{"compound": "Si₂₈B₆P₄O₇₅ glass (a borophosphosilicate with Si, B and P in the atomic proportions 14:3:2)", "system": "reaction P=O + H2O → P(OH)-OH of one molecule with one P=O bond, at one 1.46 Å bond picked for a low product, with the attacked P bonded to 4 O, and the double bond's O to 1 P", "method": "PBE0-D3(BJ) on r2SCAN+rVV10 geometries", "remark": "the glass is a bond-switching model", "calculated supercell bandgap at the Γ point prior to insertion of the molecule [eV]": 7.78, "calculated cell bandgap at the Γ point with the molecule adjacent, prior to reaction [eV]": 7.60, "calculated transition-state band gap at Γ [eV]": 7.47, "calculated Eg(Γ) of the product cell [eV]": 7.79}
{"compound": "amorphous silicon oxycarbide with 9% C and no H (modelled as Si42C10O64)", "system": "reaction Si-O + HF → Si-F + H-O of one molecule with one Si-O bond, at one 1.67 Å bond picked for a low transition state, with the attacked Si bonded to 4 O, and the leaving O to 2 Si at an angle of 133° to the bond", "method": "PBE0-D3(BJ) on r2SCAN+rVV10 geometries", "remark": "the glass is a bond-switching model", "calculated supercell bandgap at the Γ point prior to insertion of the molecule [eV]": 6.71, "calculated cell bandgap at the Γ point with the molecule adjacent, prior to reaction [eV]": 6.77, "calculated transition-state band gap at Γ [eV]": 6.73, "calculated Eg(Γ) of the product cell [eV]": 6.86}
{"compound": "amorphous SiO2 with one OH group to six Si (modelled as Si36O75H6)", "system": "reaction Si-O + HF → Si-F + H-O of one molecule with one Si-O bond, at one 1.61 Å bond picked for a low transition state, with the attacked Si bonded to 4 O, and the leaving O to 2 Si at an angle of 130° to the bond", "method": "PBE0-D3(BJ) on r2SCAN+rVV10 geometries", "remark": "the glass is a bond-switching model; the attacked bond doesn't fully break", "calculated transition-state band gap at Γ [eV]": 8.24, "calculated Eg(Γ) of the product cell [eV]": 8.07}
{"compound": "amorphous Y2O3", "system": "reaction Y-O + HF → Y-F + H-O of one molecule with one Y-O bond, at one 3.91 Å bond picked for a low transition state, with the attacked Y bonded to 5 O, and the leaving O to 3 Y at angles of 81°, 89° and 136° to the bond", "method": "PBE0-D3(BJ) on r2SCAN+rVV10 geometries", "remark": "a learned potential made the glass; the molecule falls apart with no barrier; the attacked bond doesn't fully break", "calculated Eg(Γ) of the product cell [eV]": 6.00}
{"compound": "amorphous-phase Hf₂Si₂O₅N₂", "system": "reaction Si-O + H2O → Si-OH + H-O of one molecule with one Si-O bond, scission of a representative 1.59 Å bond, with 3 O and 1 N around the attacked silicon and 2 Si subtending 171° at the leaving oxygen", "method": "PBE0-D3(BJ) on r2SCAN+rVV10 geometries", "remark": "a learned potential made the glass; the attacked bond doesn't fully break", "calculated Eg(Γ) of the product cell [eV]": 4.83}
{"compound": "silicon-rich a-SiN:H ([H] = 13 at.%, cell composition Si₅₂N₅₆H₁₆)", "system": "reaction Si-Si + HF → Si-F + H-Si of one molecule with one Si-Si bond, for a typical Si–Si bond of 2.34 Å, with 3 N and 1 Si neighbors on the attacked atom and 3 N and 1 Si on the leaving atom, whose other bonds make angles of 94°, 101° and 129° with this bond", "method": "PBE0-D3(BJ) on r2SCAN+rVV10 geometries", "remark": "the glass is a bond-switching model; the highest of 2 saddles", "calculated transition-state band gap at Γ [eV]": 3.96}
{"compound": "densified amorphous SiO2", "system": "reaction Si-O + HF → Si-F + H-O of one molecule with one Si-O bond, at one 1.63 Å bond picked as typical, with the attacked Si bonded to 4 O, and the leaving O to 2 Si at an angle of 131° to the bond", "method": "PBE0-D3(BJ) on r2SCAN+rVV10 geometries", "remark": "the glass is a bond-switching model; the highest of 2 saddles", "calculated transition-state band gap at Γ [eV]": 8.16}
{"compound": "BSG (Si₃₀B₈O₇₂, B:Si = 4:15)", "system": "reaction B-O + HF → B-F + H-O of one molecule with one B-O bond, one typical site, d(B–O) = 1.36 Å, ∠B–O–Si = 125°, attacked B coordination 3 O, leaving O coordination 1 B + 1 Si", "method": "PBE0-D3(BJ) on r2SCAN+rVV10 geometries", "remark": "the glass is a bond-switching model; the attacked bond doesn't fully break", "calculated transition-state band gap at Γ [eV]": 8.28, "calculated Eg(Γ) of the product cell [eV]": 8.08}